{"compound": "amorphous ternary oxide containing gallium and zinc in a mole ratio of 1 to 2", "system": "Zn atom (bonded to 4 O; 3.95 Å from the defect) at interstitial H (charge -1; as a hydroxyl; nearest metals Zn at 2.4 Å, Ga at 2.6 Å, Zn at 2.6 Å, Ga at 2.6 Å and Zn at 3.0 Å)", "method": "HSE06 on r2SCAN geometries", "remark": "such values missed their lab check; a learned potential made the glass; metals trap two of the electrons, and in HSE06 such forms are almost never as stable as charge +1", "⁶⁷Zn quadrupolar coupling constant C_Q [MHz]": -39.6}
{"compound": "amorphous In-Ga-Zn oxide (In:Ga:Zn = 2:1:3)", "system": "Zn atom (bonded to 4 O; to 3 O without the defect; 3.81 Å from the defect) at interstitial H (charge -1; as a hydroxyl; nearest metals Ga at 2.3 Å, Zn at 2.6 Å, Ga at 2.6 Å, In at 2.8 Å and In at 2.8 Å)", "method": "r2SCAN", "remark": "such values missed their lab check; a learned potential made the glass; metals trap two of the electrons, and in HSE06 such forms are almost never as stable as charge +1; includes a lasting rearrangement of the glass", "⁶⁷Zn quadrupolar coupling constant C_Q [MHz]": 25.3, "quadrupolar asymmetry parameter η_Q": 0.17}